Compound; System; Method; Remark; Isotropic ¹¹⁵In HFCC [MHz]; ¹¹⁵In hyperfine coupling tensor principal component (smallest in magnitude) [MHz]; Second-strongest principal hyperfine coupling to the indium-115 nucleus [MHz]; Largest-magnitude principal value of the ¹¹⁵In hyperfine tensor [MHz]
amorphous In-Ga-Zn-O (In:Ga:Zn = 5:1:6); "In atom (neighbours O at 2.13, 2.15, 2.15, 2.20, 2.22 and 2.42 Å; nearest metal Zn at 3.02 Å; 4.27 Å from the defect) at an O vacancy (charge +1; the missing O was bonded to 1 In, 1 Ga and 2 Zn; nearest metals Zn at 1.8 Å, Zn at 1.8 Å, In at 2.6 Å, Ga at 2.9 Å and Zn at 3.5 Å)"; LAK on r²SCAN geometries; "not checked against measurements; a learned potential made the glass; it may ionize in a larger cell; the isotropic part lacks core polarization; this form is never the stable one in HSE06"; 57.3; 56.9; 57.1; 57.9
amorphous In-Ga-Zn-O (In:Ga:Zn = 4:1:1); "In atom (neighbours O at 2.08, 2.19, 2.20, 2.21 and 2.25 Å; nearest metal Zn at 3.01 Å; 5.06 Å from the defect) at an O vacancy (charge +1; the missing O was bonded to 2 In and 1 Ga; nearest metals In at 1.9 Å, In at 2.0 Å, Ga at 2.8 Å, In at 3.2 Å and In at 4.0 Å)"; r²SCAN; "not checked against measurements; a learned potential made the glass; it may ionize in a larger cell; this method's Ga and In couplings were 30 to 70% too small in two measured radicals; the isotropic part lacks core polarization; this form is never the stable one in HSE06"; 94.0; 92.9; 93.1; 96.0
a-InGaZnO4 obtained at a quenching rate of 270 K ps⁻¹; "In atom (neighbours O at 2.02, 2.08, 2.10, 2.27 and 2.35 Å; nearest metal In at 3.28 Å; 6.81 Å from the defect) at an O vacancy holding one H (charge 0; as H on metal; the missing O was bonded to 2 In and 1 Zn; nearest metals In at 1.8 Å, In at 2.0 Å, In at 2.6 Å, Ga at 3.2 Å and Ga at 3.3 Å)"; LAK on r²SCAN geometries; "not checked against measurements; a learned potential made the glass; the isotropic part lacks core polarization; this form is never the stable one in HSE06"; 43.6; 42.0; 42.2; 46.6
amorphous In-Ga-Zn oxide (In:Ga:Zn = 10:1:1); "In atom (neighbours O at 2.08, 2.15, 2.16 and 2.18 Å; nearest metal In at 2.99 Å; 2.9 Å from the defect) with the most spin in its sphere at an O vacancy holding one H (charge 0; as H on metal; the missing O was bonded to 4 In; nearest metals In at 1.9 Å, In at 2.3 Å, Zn at 2.6 Å, In at 2.8 Å and In at 2.9 Å)"; r²SCAN; "not checked against measurements; a learned potential made the glass; it may ionize in a larger cell; this method's Ga and In couplings were 30 to 70% too small in two measured radicals; the isotropic part lacks core polarization; this form is never the stable one in HSE06"; 2779; 2699; 2702; 2937
amorphous In-Ga-Zn oxide (In:Ga:Zn = 1:3:2); "In atom (neighbours O at 2.10, 2.19, 2.24, 2.26 and 2.60 Å; nearest metal Ga at 2.99 Å; 2.18 Å from the defect) at an O vacancy holding one H (charge 0; as H on metal; the missing O was bonded to 1 In and 3 Ga; nearest metals Ga at 1.7 Å, In at 2.2 Å, Ga at 2.3 Å, Ga at 2.4 Å and Ga at 3.0 Å)"; r²SCAN; "not checked against measurements; a learned potential made the glass; this method's Ga and In couplings were 30 to 70% too small in two measured radicals; the isotropic part lacks core polarization; this form is never the stable one in HSE06"; 1574; 1514; 1518; 1689
amorphous In-Ga-Zn oxide (In:Ga:Zn = 1:1:2); "In atom (neighbours O at 2.06, 2.08, 2.19 and 2.26 Å; H at 1.81 Å; nearest metal Zn at 2.85 Å; 1.81 Å from the defect) at an O vacancy holding two H (charge +1; as two H on metals; the missing O was bonded to 1 In and 3 Zn; nearest metals Zn at 1.8 Å, Zn at 2.1 Å, In at 2.1 Å, Zn at 2.6 Å and Zn at 3.5 Å)"; LAK on r²SCAN geometries; "a learned potential made the glass; the isotropic part lacks core polarization; this form is never the stable one in HSE06"; 278; 248; 253; 333
In2O3 with an amorphous structure; "In atom (neighbours O at 2.05, 2.13, 2.13, 2.28 and 2.28 Å; nearest metal In at 3.21 Å; 5.41 Å from the defect) at an O vacancy (charge +1; the missing O was bonded to 3 In; nearest metals In at 1.9 Å, In at 2.0 Å, In at 2.9 Å, In at 3.6 Å and In at 3.7 Å)"; LAK on r²SCAN geometries; "not checked against measurements; a learned potential made the glass; it may ionize in a larger cell; the isotropic part lacks core polarization; this form is never the stable one in HSE06"; 59.3; 58.1; 58.3; 61.5
amorphous In-Ga oxide (In:Ga = 1:5); "In atom (neighbours O at 2.06, 2.11, 2.15, 2.17 and 2.29 Å; nearest metal Ga at 3.15 Å; 2.58 Å from the defect) at an O vacancy (charge +1; the missing O was bonded to 1 In and 2 Ga; nearest metals Ga at 1.5 Å, Ga at 2.5 Å, In at 2.6 Å, In at 3.4 Å and Ga at 3.6 Å)"; HSE06 on r²SCAN geometries; "not checked against measurements; a learned potential made the glass; this method's Ga and In couplings were 30 to 70% too small in two measured radicals; the isotropic part lacks core polarization; this form is never the stable one in HSE06"; 129; 123; 124; 139